HSE06 ΔSCF on r2SCAN+rVV10 geometries run on unpassivated silicon (100) in the p(2×2) tilted-dimer structure, O atom (in CO; bonded to C) of reacted W(CO)6 (split into C5O5W (on Si) and CO (on Si)), coverage 0.85 per nm² (remark: its lab check passed, but had no case like this; other products may be lower; less sure, as electrons probably drifted into a level that the hole pulls down) finished: core-level O 1s binding energy (from the vacuum level of the adsorbate-free surface, calibrated to one measured line) = 538.72 eV
r2SCAN on HSE06 geometries run on ZnO (zinc(II) oxide), C incorporated on the O sublattice, charge +1, spin 3/2, about C3v symmetry, nucleus: Zn with 3 O at 1.93 Å and 1 C at 2.17 Å, 2.17 Å from the atom with the most spin (remark: this charge is never the stable one) finished: quadrupole coupling eQVzz/h of ⁶⁷Zn = 34.7 MHz, net spin on the atom (in its Voronoi cell) = 0.107 electrons
DFT (r2SCAN) run on α-quartz SiO2 (space group P3221), Ge on Si's site next to N on O's site, charge -1 finished: Bader charge of O (one atom 3.8 Å from the defect's centre) = -1.63 e
PBEsol on r2SCAN geometries run on Mo (molybdenum) (space group Im-3m), Al_Mo at the unstable stacking fault along the 1/2[11-1] slip path on (112) (remark: not checked against measurements) finished: segregation energy (on the site nearest the fault plane, negative if bound) = -0.364 eV
r2SCAN+rVV10//rev-vdW-DF2 run on the reaction Mo(HCl)(NH)Cl3* → Mo(NH)Cl3* + HCl* on Mo/N-terminated β-Mo2N(001) (remark: the same calculation in rev-vdW-DF2 missed its lab check; only an estimate, as no saddle converged) finished: activation barrier from the adsorbed reactant = 0.46 eV
r2SCAN ΔSCF on r2SCAN+rVV10 geometries run on AlN(10-10) (clean surface), surface Al atom (bonded to 3 N, and to C of the adsorbate; level with the adsorbate-free surface's top heavy atom) beside reacted AlMe3 (split into C2H6Al (on Al and N) and CH3 (on Al)), coverage 1.08 per nm² (remark: its lab check passed, but had no case like this; its calibration, in a metal, may not carry over; other products may be lower) finished: core-level Al 2p3/2 binding energy (from the vacuum level of the adsorbate-free surface, calibrated to one measured line) = 78.31 eV
DFT (r2SCAN) run on InGaZnO4 (IGZO) (space group P2/m), antisite Zn on the In sublattice, with its cations ordered, on the In site with 6 O neighbours at a mean 2.19 Å, net spin 1 μB at charge 0 and 0 μB at charge -1, in a metastable form at charge -1 (remark: from an extrapolated curve; such barriers missed their lab check, and real ones can be far lower) finished: Marcus capture barrier (electron capture at charge 0) = 0.84 eV, classical capture barrier from the configuration-coordinate curves (hole capture at charge -1) = 0.02 eV, Marcus capture barrier (hole capture at charge -1) = 0.02 eV
HSE06 on r2SCAN+rVV10 geometries run on non-polar orthorhombic (Pbcn) Hf0.5Zr0.5O2 with Mg on 3.12% of the cation sites and compensating vacancies on 1.56% of the O sites, stress-free, one quasi-random Zr16Hf15MgO63 cell (remark: not checked against measurements) finished: calculated band gap (counting any defect levels) = 5.52 eV
DFT (r2SCAN) run on amorphous indium gallium zinc oxide with an atomic ratio of In:Ga:Zn = 1:1:4, O atom (bonded to 1 In and 3 Zn; 3.63 Å from the defect) at interstitial H (charge -1; as H on metal; nearest metals Ga at 1.5 Å, In at 2.3 Å, Zn at 2.5 Å, Zn at 2.5 Å and Zn at 3.1 Å) (remark: such values missed their lab check; a learned potential made the glass; usually not the lowest form at this charge; includes a lasting rearrangement of the glass) finished: quadrupole coupling C_Q of ¹⁷O = -1.17 MHz, field-gradient asymmetry η = 0.89
DFT-LDA run on wurtzite AlN doped with 25% B on the cation sites, stress-free, one quasi-random Al36B12N48 cell (remark: the same calculation in r2SCAN+rVV10 missed its lab check) finished: electromechanical coupling kt² = 2.9 %
LAK on r2SCAN geometries run on amorphous indium gallium zinc oxide with an atomic ratio of In:Ga:Zn = 2:3:1, In atom (neighbours O at 2.10, 2.11, 2.15, 2.25, 2.29 and 2.63 Å; nearest metal Ga at 3.12 Å; 4.17 Å from the defect) at an O vacancy (charge +1; the missing O was bonded to 2 In and 1 Ga; nearest metals In at 1.7 Å, Ga at 1.8 Å, In at 2.5 Å, Ga at 2.9 Å and Zn at 3.0 Å) (remark: not checked against measurements; a learned potential made the glass; the isotropic part lacks core polarization; this form is never the stable one in HSE06) finished: isotropic ¹¹⁵In hyperfine coupling = 71.7 MHz, principal ¹¹⁵In hyperfine value (smallest in size) = 66.9 MHz, principal ¹¹⁵In hyperfine value (middle in size) = 68.0 MHz, principal ¹¹⁵In hyperfine value (largest in size) = 80.2 MHz
RPBE//rev-vdW-DF2 run on surface reaction CH3CHCH2* → CH2CHCH2* + H* on the Ni-terminated δ-Ni2Si(100) surface (axes b < a < c) finished: activation barrier from the adsorbed reactant = 0.82 eV, energy of the transition state relative to the gas-phase reactant = 0.20 eV
RPBE//rev-vdW-DF2 run on splitting of chemisorbed CH3CH(CH3)NH into adsorbed CH3CH(CH3)N and a hydrogen adatom on Si-terminated NiSi2(111) finished: activation barrier from the adsorbed reactant = 1.90 eV
r2SCAN-D4//PBE0-D3(BJ) run on gaseous NiMe2(tmeda), tmeda: tetramethylethylenediamine finished: energy of the triplet relative to the singlet = 65.7 kJ/mol
rev-vdW-DF2 run on C6* chain scission to 2 CCC* on Ru(0001), chain-C6: a chain of bare carbon atoms (remark: not checked against measurements) finished: reaction energy (each species adsorbed separately) = -0.41 eV
HSE06 on r2SCAN geometries run on amorphous Ga-Zn oxide (Ga:Zn = 1:2), Zn atom (neighbours O at 1.91, 1.94, 2.03 and 2.03 Å; nearest metal Zn at 2.95 Å; 5.06 Å from the defect) at an O vacancy holding one H (charge 0; as H on metal; the missing O was bonded to 1 Ga and 2 Zn; nearest metals Zn at 1.4 Å, Zn at 2.0 Å, Ga at 2.6 Å, Ga at 3.2 Å and Zn at 3.5 Å) (remark: a learned potential made the glass; this form is never the stable one in HSE06) finished: net s spin on the atom (in its PAW sphere) = 0.002 electrons, net p spin on the atom (in its PAW sphere) = 0.003 electrons, net d spin on the atom (in its PAW sphere) = 0.002 electrons